Compound; Symmetry; Case; Theory; Remark; Result
GaPSe4; P-42c; at 0.5 GPa; HSE06+D3; -; atomic volume 27.7 Å3/atom
fergusonite LuNbO4; C2/c; +2% biaxial strain in the (001) plane; PBEsol0+SOC; -; atomic volume 11.8 Å3/atom
Li2ScYSe4; P2/m; -; hybrid DFT (HSE06); -; calculated E_gap 2.22 eV
Cd5STe4; R3m, rhombohedral; under uniaxial strain of -1.6% in the [1-100] direction; hybrid DFT (HSE06); -; mean lateral strain ε_lat 0.529 %
InGaAlAs3; C2221; -; MACE-MPA-0 (machine-learned potential); -; bulk modulus K 62 GPa
IrC2; Immm; -; DFT (r2SCAN); -; atomic volume 10.1 Å3/atom
Ta2CrRu; P4/mmm, tetragonal; -; hybrid DFT (HSE06); without LO-TO splitting; maximum zone-center phonon frequency (no LO-TO splitting) 319 1/cm
CuSi2; Fm-3m, cubic; -; DFT (LDA); -; "density of states within about 0.2 eV of the Fermi energy 0.361 states/eV per atom; Fermi velocity averaged over the Fermi surface 11.02 10⁵ m/s"
MoAl4; I4/m, tetragonal; -; mBEEF; -; density of states within about 0.2 eV of the Fermi energy 0.496 states/eV per atom
CaAgSn3; I4mm; -; DFT-PBEsol; -; calculated E_gap 0.00 eV
Na2InAlSe4; I-4; -; evGW0@PBEsol; -; calculated E_gap 3.34 eV
Hf2Nb2In; I4/mmm, tetragonal; -; AM05; -; density of states within about 0.4 eV of the Fermi energy 0.860 states/eV per atom
InGaSSe; Pm, monoclinic; -; r2SCANh; -; calculated E_gap 1.85 eV
Mo2AlC; P63/mmc, hexagonal; at the lattice parameters of Ta2AlC; r2SCAN+SOC; -; density of states within about 0.2 eV of the Fermi energy 0.555 states/eV per atom
Lu2TaNbO8; P2, monoclinic; -; DFT (r2SCAN); -; "mean Ta–neighbor distance (6 nearest neighbors) 2.019 Å; mean Nb–neighbor distance (6 nearest neighbors) 2.028 Å"
AlInO2; I4mm; +2% uniaxial strain along [110], other dimensions held; MACE-MPA-0 (machine-learned potential); -; "strain energy per atom 4.456 meV atom⁻¹; σ (uniaxial, tension positive) 4.494 GPa"
LaCuO3; Ama2, orthorhombic; -; DFT (r2SCAN); -; average electron effective mass 2.49 m_e
MgNbSb; P4/nmm, tetragonal; -; PET-OMAD-S (machine-learned potential); -; ΔH_f -0.31 eV atom⁻¹
Ga4P3As; Pmm2, orthorhombic; -; PBEsol+D3; -; calculated lowest direct bandgap 1.260 eV
GaAuBi2; R3m; -; vdW-DF; -; "density of states within about 0.2 eV of the Fermi energy 0.630 states/eV per atom; Fermi velocity averaged over the Fermi surface 4.933 10⁵ m/s; Hill-averaged shear modulus G_H 3.95 GPa; polycrystalline Young's modulus (Hill) 11.39 GPa; elastic tensor component C11 38.70 GPa; elastic tensor component C12 27.49 GPa"
Ti5Ga; Cmmm, orthorhombic; under uniaxial strain of +2% in the [001] direction; DFT-PBEsol; without LO-TO splitting; maximum zone-center phonon frequency (no LO-TO splitting) 256 1/cm
MgZnCd2S3Se; Cm; -; r2SCAN+D4; doubtful: it includes the strain energy of another functional's geometry; MgCd3S3Se–MgZn3S3Se mixing energy (Cm endmembers as reference) -0.157 meV atom⁻¹
BaCuSnGe2; I4mm, tetragonal; -; DFT-PBEsol; -; "density of states within about 0.2 eV of the Fermi energy 0.272 states/eV per atom; direction-averaged Drude plasma frequency 5.142 eV; basal-plane Drude plasma energy ħω_p 6.023 eV; ω_p ∥ c 2.605 eV; ⟨ρλ⟩ (orientational average) 17.91 10⁻¹⁶ Ω m²; product of resistivity and electron mean free path in the ab plane 13.37 10⁻¹⁶ Ω m²"
Cd3HgS2Se2; R3m; -; SevenNet-0 (machine-learned potential); -; atomic volume 28.3 Å3/atom